Simulation summary

Within optB88-vdW//rev-vdW-DF2, the reaction Al(CH3)2Cl* → Al(CH3)Cl* + CH3* on Al/Co-terminated CoAl(110) precovered with 6.6 Cl per nm² (0.91 nm² cell) (remark: the same calculation in rev-vdW-DF2 missed its lab check on clean surfaces' barriers; the program warned about an electronic state; the layer rearranges into a higher form than its reference, and a lower one may exist; it binds differently on the clean surface) is found to have a coverage-induced shift of the transition-state energy from its clean-surface value, both relative to the gas phase of 1.23 eV.

Within optB88-vdW//rev-vdW-DF2, the reaction Rh(hfac)(CO)2* → Rh(hfac)(CO)* + CO* on Rh(211) precovered with 4.5 Si per nm² (1.78 nm² cell, hfac: hexafluoroacetylacetonate) (remark: the same calculation in rev-vdW-DF2 missed its lab check on clean surfaces' barriers; DFT didn't follow the whole path; it binds differently on the clean surface) is found to have a coverage-induced shift of the transition-state energy from its clean-surface value, both relative to the gas phase of 0.64 eV.

Within optB88-vdW//rev-vdW-DF2, the reaction SiH2I2* → SiH2I* + I* on Ni-terminated δ-Ni2Si(100) (axes b < a < c) precovered with 22.9 Ni per nm² (1.05 nm² cell) (remark: the same calculation in rev-vdW-DF2 missed its lab check on clean surfaces' barriers; the saddle is mainly another motion than the bond's breaking; it binds differently on the clean surface; further bonds break past the saddle) is found to have a coverage-induced shift of the transition-state energy from its clean-surface value, both relative to the gas phase of 0.72 eV.

Within rev-vdW-DF2, the reaction IrCl3* + B* → IrCl2* + BCl* on Ir(111) precovered with 21.3 B per nm² (1.03 nm² cell) (remark: this method missed its lab check on clean surfaces' barriers; the saddle has no imaginary mode on a rigid slab; the surface itself rearranges; the layer rearranges into a higher form than its reference, and a lower one may exist; the search may have missed a lower arrangement of the layer; the barrier may be too low, as DFT didn't follow the whole path; the clean surface's value is doubtful) is found to have a coverage-induced shift of the transition-state energy from its clean-surface value, both relative to the gas phase of -0.90 eV.

Within rev-vdW-DF2, the reaction NiCp(NO)* → Ni(Cp)* + NO* on Si-terminated NiSi2(111) precovered with 7.8 H per nm² (1.15 nm² cell) (remark: this method missed its lab check on clean surfaces' barriers; the layer rearranges into a higher form than its reference, and a lower one may exist; it binds differently on the clean surface) is found to have a coverage-induced shift of the transition-state energy from its clean-surface value, both relative to the gas phase of 1.14 eV.

Within r²SCAN+rVV10//rev-vdW-DF2, the reaction AlCl3* → AlCl2* + Cl* on Al/Ni-terminated NiAl(110) precovered with 3.0 (EtCp) per nm² (1.64 nm² cell) (remark: the same calculation in rev-vdW-DF2 missed its lab check on clean surfaces' barriers; it binds differently on the clean surface; the clean surface's cell may differ in width) is found to have a coverage-induced shift of the transition-state energy from its clean-surface value, both relative to the gas phase of 0.40 eV.

the SiH2I2* → SiHI2* + H* step on IrSi(011) with Si termination, axes b < a < c, and 5.1 F per nm² preadsorbed (1.57 nm² cell) was studied in rev-vdW-DF2 (remark: this method missed its lab check on clean surfaces' barriers; the saddle is mainly another motion than the bond's breaking; the clean surface's value is doubtful), where its coverage-induced shift of the transition-state energy from its clean-surface value, both relative to the gas phase equals -0.08 eV.

the reaction Ru(cymene)(chd)* + O* → Ru(cyclo[C(C(CH3)2)CHCHC(CH3)CHCH])(chd)* + OH* on Ru(0001) precovered with 5.0 O per nm² (1.59 nm² cell, chd: 1,3-cyclohexadiene, cymene: p-cymene) was studied in r²SCAN+rVV10//rev-vdW-DF2 (remark: the same calculation in rev-vdW-DF2 missed its lab check on clean surfaces' barriers; the clean surface's cell may differ in width), where its coverage-induced shift of the transition-state energy from its clean-surface value, both relative to the gas phase equals 1.26 eV.

the reaction MoCp(CO)2(NO)* → Mo(cyclo[CCHCHCHCH])(CO)2(NO)* + H* on Mo(321) precovered with 10.8 NH per nm² (1.67 nm² cell) was studied in r²SCAN+rVV10//rev-vdW-DF2 (remark: the same calculation in rev-vdW-DF2 missed its lab check on clean surfaces' barriers; the barrier may be far too high, as the path may not begin at the reactant's lowest pose; it binds differently on the clean surface), where its coverage-induced shift of the transition-state energy from its clean-surface value, both relative to the gas phase equals 4.89 eV.

Within optB88-vdW//rev-vdW-DF2, the reaction SiH3N(CH3)2* → N(CH3)2* + SiH3* on Co/Si-terminated CoSi(100) precovered with 1.9 (Cp) per nm² (1.56 nm² cell) (remark: the same calculation in rev-vdW-DF2 missed its lab check on clean surfaces' barriers; the clean surface's cell may differ in width) is found to have a coverage-induced shift of the transition-state energy from its clean-surface value, both relative to the gas phase of 0.20 eV.

Within RPBE//rev-vdW-DF2, surface reaction SiH3N(CH3)2* → N(CH3)2* + SiH3* over Si-terminated C54-phase TiSi2(111) pre-covered by 10.3 Cl atoms per square nanometre (1.36 nm² cell) (remark: the layer has a lower arrangement that the search missed; the barrier may be too high, as the path starts above the reactants' lowest state; the surface itself rearranges; counts from the reactant's rearranged layer; the top may be too high, as its layer is in a higher form than the reactant's; may include a further rebuilding of the surface; DFT didn't follow the whole path; it binds differently on the clean surface; the clean surface's value is doubtful) is found to have a coverage-induced shift of the transition-state energy from its clean-surface value, both relative to the gas phase of 3.57 eV.

the reaction SiH2I2* → SiHI2* + H* on Ru/Si-terminated CsCl-type RuSi(110) precovered with 3.1 PF3 per nm² (0.97 nm² cell) was studied in rev-vdW-DF2 (remark: this method missed its lab check on clean surfaces' barriers; the clean surface's value is doubtful), where its coverage-induced shift of the transition-state energy from its clean-surface value, both relative to the gas phase equals 0.84 eV.